Calculated properties

compound & symmetry & case & theory & remark & result \\
\hline
As in place of one Ti atom 0.2 Å below the Si/Ti-terminated Ti5Si3(0001) surface & - & - & rev-vdW-DF2 & a whole plane shifted sideways, so it may depend on the slab's size & As height above the topmost atoms of the clean surface -0.40 angstrom; off-centre displacement of the arsenic atom 0.35 angstrom; distance between As and the closest Ti atom 2.71 angstrom; distance between As and the closest Si atom 2.77 angstrom; net charge on arsenic (Bader partitioning) -0.91 e; largest atomic displacement in the host lattice 0.45 angstrom \\
magnesium segregated at the Cu(001)∥TiN(001) coincidence interface & - & substitutional solute on the Cu sublattice at 0.8 Å from the interfacial plane, 0.83 nm² per solute, 13:9 supercell matching, rotation 33.7°, in-plane strain in TiN of 1.5% and 1.5% & DFT (r2SCAN) & not checked against measurements; an idealized interface, with no sites tried inside the TiN & segregation energy relative to a substitutional site in bulk Cu (negative = favorable segregation) -0.44 eV \\
monoclinic ZrO$_{2}$ & - & interstitial nitrogen atom (N$_{i}$), μ$_{tot}$(q = +4) = 1 μB, μ$_{tot}$(q = +3) = 0 μB, q = +3 in a metastable atomic configuration & DD-r2SCAN & one charge is never the lowest (negative U); such values missed their lab check & vertical emission energy for recombination of a conduction band electron with the defect in charge state +4 2.92 eV \\
oxidative attack of H$_{2}$SO$_{5}$ on the Si–Ge bond of the Si(GeH$_{3}$)$_{3}$–GeH$_{3}$ cluster model of SiGe in water & - & 3 more explicit waters, c(etchant) = 1 mol/L, etchant preassembled, oxidation in one step & ωB97M-V/SMD//B3LYP-D4 & this method missed its lab check & reactant complex (RC) electronic energy relative to infinitely separated reactants -26.5 kJ mol⁻¹; electronic energy of the post-reaction complex with respect to the separated reactants -451.4 kJ mol⁻¹ \\
breaking of the Si-N bond by F⁻(aq) in silicon nitride modeled as the cluster Si(OH)$_{3}$-NHSiH$_{3}$ & - & 2 additional explicit H₂O, etchant at 1 mol L⁻¹, associative reaction path & r2SCAN-D4/SMD//B3LYP-D4 & this method missed its lab check & complexation free energy at 25 °C (reactant complex minus separated reactants) -9.4 kJ mol⁻¹; G$_{rel}$ of the 1st TS (forming Si–F bond, 25 °C, zero at separated reactants) 11.4 kJ mol⁻¹; Gibbs free energy at 25 °C of adduct intermediate Int1 referenced to the infinitely separated reactants 7.2 kJ mol⁻¹; relative Gibbs energy of TS2 (hydrogen transfer, 25 °C, separated reactants as zero) 36.0 kJ mol⁻¹; ΔG of the second intermediate vs. separated reactants (adduct, 25 °C) 40.0 kJ mol⁻¹; Gibbs free energy of the third intermediate (adduct) relative to the separated reactants at 25 °C 27.3 kJ mol⁻¹ \\
aminated m-HfO$_{2}$(001) (3.8 μ-NH$_{2}$ nm⁻², 3.8 μ-OH nm⁻²) & - & surface Hf atom (bonded to 5 O and N, and to O of the adsorbate; 1.2 Å below the adsorbate-free surface's top heavy atom) beside reacted hexafluoroacetylacetone (enol) (split into C5HF6O2 (on Hf) and H (on O)), areal coverage of 0.95 per square nanometer & r2SCAN ΔSCF on r2SCAN+rVV10 geometries & its lab check passed, but had no case like this; the surface is metastable, as it has a lower form; its calibration, in a metal, may not carry over; other products may be lower; less sure for a transition metal in a compound & Hf 4f7/2 core-level binding energy (CLBE, from the surface's pre-adsorption vacuum level, aligned to one measured peak) 21.06 eV \\
AlN(0001) with 75% F coverage relative to the top-layer Al sites & - & surface Al atom (bonded to F and 3 N; 1.7 Å below the adsorbate-free surface's top heavy atom; one of 3 alike) beside intact adsorbed SiMe3Cl, areal coverage of 1.00 per square nanometer & r2SCAN+rVV10 & the slab has an unscreened polarization field; at best metastable, as a reacted form is lower; a bond of the surface opens & aluminum–fluorine bond length 1.67 angstrom; smallest bonded Al–N distance 1.88 angstrom; longest Al-N bond distance 1.91 angstrom \\
one Zr atom on free-standing monolayer InSe with one Se vacancy in the upper face & - & - & HSE06+rVV10 on r2SCAN+rVV10 geometries & not checked against measurements; from below, a trap on the path costs more to leave; leaving the opening costs more & penetration barrier from above, relative to the landing site 0.77 eV; penetration barrier from below, relative to the landing site 0.56 eV \\
Co & #194 & substitutional Rh solute on the Co site at the core of a basal-slip ⟨a⟩ edge dislocation, dislocation with 1/3⟨11-20⟩ Burgers vector on the (0001) slip plane, line parallel to ⟨1-100⟩, supercell length 8.7 Å per defect along the line & RPBE & the same calculation in r2SCAN missed its lab check in other metals & defect–dislocation interaction energy, with attraction counted as positive 0.21 eV \\
the reaction Ni(tmeda)Cl2(g) + 2/7 O2(g) → Ni(s) + 6/7 tmeda(g) + 2/7 HCN(g) + 4/7 CO(g) + 2 HCl(g) & - & tmeda: tetramethylethylenediamine & optB88-vdW//rev-vdW-DF2 & this method missed its lab check, putting depositions too far uphill & reaction energy from total electronic energies 1.04 eV; Δ$_{r}$G at 200 °C, p$_{i}$ = 1 bar for every gas -1.16 eV; Δ$_{r}$G at 300 °C, p$_{i}$ = 1 bar for every gas -1.55 eV; Δ$_{r}$G at 400 °C, p$_{i}$ = 1 bar for every gas -1.94 eV \\
gaseous tBuNHNH2 & - & name: tert-butylhydrazine & binary-encounter-Bethe (BEB) theory on G0W0 levels//ωB97X-D3(BJ) & this method missed its lab check & total electron ionization (EI) cross-section maximum 17.3 Å² \\
Mo & #229 & periodically ordered alloy containing 1 Ca_Mo per 16 Mo lattice sites, neutral Mo$_{15}$Ca supercell, space group Pm-3m, uniaxial tension along [100], transverse stresses relaxed & DFT (r2SCAN) & - & volume change at 1% tensile strain 0.5 %; volume change at 2.5% tensile strain 1.2 %; volume change at 5% tensile strain 2.5 %; volume change at 7.5% tensile strain 3.6 %; volume change at 10% tensile strain 4.6 %; volume change at 12.5% tensile strain 5.4 % \\
amorphous form of Ga$_{2}$O$_{3}$ & - & Ga atom (bonded to 4 O at 1.85 to 1.89 Å), no defects, quench #6 & DFT (r2SCAN) & such values missed their lab check; a learned potential made the glass & quadrupole interaction constant C_Q of the ⁷¹Ga nucleus 18.4 MHz; asymmetry parameter of the nuclear quadrupole interaction 0.84 \\
aqueous [In(C$_{3}$H$_{2}$O$_{4}$)$_{3}$]³⁻ ion & - & octahedral, singlet, ligand bound by 6 carboxyl O; ligand, in any protonation state: malonate & ωB97M-V/SMD//B3LYP-D4 with no outer waters & - & lowest In–O(carboxyl) Wiberg bond index 0.35; largest Wiberg index of the In–O bonds to carboxyl donor atoms 0.36 \\
bare W(110) & - & C atom (in CF; bonded to F, and to 4 W of the surface) of reacted CF3 (split into CF (on W) and 2 × F (on W)), coverage 0.88 per nm² & PBEsol ΔSCF on r2SCAN+rVV10 geometries & not checked against measurements; other products may be lower & E$_{B}$(C 1s) + Φ(adsorbate-free surface) − E$_{B}$(C 1s of C bonded to 4 H in gas-phase CH$_{4}$) -1.12 eV \\
Si_Ga-doped α-Ga$_{2}$O$_{3}$ (R-3c) at 6.25% Ga-site occupancy (2.6×10^21 cm^-3) & - & periodically repeated neutral dopants, lattice constants fixed at the undoped r2SCAN values, no SOC & DFT (r2SCAN) & not checked against measurements & Fermi energy measured from the bottom of the conduction band for rigid filling of the undoped host bands with as many electrons 1.804 eV; density of states at the Fermi energy for a rigid-band model of the pristine host with equal electron density 3e+21 per eV per cm³ \\